Simulation summary

1. LaSCl (P21/c): DFT-r2SCAN mass density 3.94 g/cm^3, energy relative to the most stable decomposition products -8 meV/atom, cohesion energy 5.38 eV/atom; vs experiment: LaSCl (orthorhombic, α-CeSI type, Pbca): density 4.16 g/cm³ (X-ray density, X-ray powder diffraction)
2. W₅Si₃B (P6₃/mcm), non-spin-polarized: DFT-PBE mass density 13.70 g/cm^3, cohesion energy 7.01 eV/atom, Fermi-level density of states 0.65 per eV per atom
3. KVTeO₆ (P3): r2SCAN+rVV10 mass density 3.97 g/cm^3, cohesion energy 4.68 eV/atom
4. SmRhBi (Pnma): DFT-PBE mass density 10.86 g/cm^3, energy relative to the most stable decomposition products 17 meV/atom, Fermi-level density of states 0.65 per eV per atom
5. Hg (mercury) (P6/mmm): DFT-r2SCAN mass density 12.31 g/cm^3, energy relative to the most stable decomposition products -4 meV/atom, cohesion energy 0.47 eV/atom, Fermi-level density of states 0.152 per eV per atom; vs experiment: Hg (solid, R-3m): density 14.193 g/cm³ (234.35 K), cohesive energy 68 kJ/mol, or 0.705 eV per atom
6. SrZn2Ge2 (I4/mmm): DFT-r2SCAN mass density 5.96 g/cm^3, energy relative to the most stable decomposition products -15 meV/atom, cohesion energy 2.92 eV/atom, Fermi-level density of states 0.17 per eV per atom
7. alpha-cadmium metaphosphate: r2SCAN+rVV10 mass density 3.94 g/cm^3, energy relative to the most stable decomposition products -27 meV/atom, cohesion energy 5.05 eV/atom; vs experiment: CdP2O6 (orthorhombic, P212121): density 3.88 g/cm³ (X-ray diffraction)
8. PbTa2O6 (R3m): DFT-r2SCAN mass density 8.82 g/cm^3, cohesion energy 6.68 eV/atom